First-principles data

a-In–Ga–Zn–O with cation ratio In:Ga:Zn = 5:1:6, Ga atom (bonded to 4 O at 1.82 to 1.86 Å), sample 3, generated by quenching, no defect introduced
functional: DFT (r2SCAN)
remark: such values missed their lab check; a learned potential made the glass
quadrupole coupling C_Q of ⁷¹Ga: 11.8 MHz
field-gradient asymmetry η: 0.21

Si(100)-(2×1), with one H on each dimer atom, B2H6 adsorbed, 1.18 nm² cell
functional: optB88-vdW//r²SCAN+rVV10
remark: not checked against measurements
molecular adsorption energy (negative if bound): -0.27 eV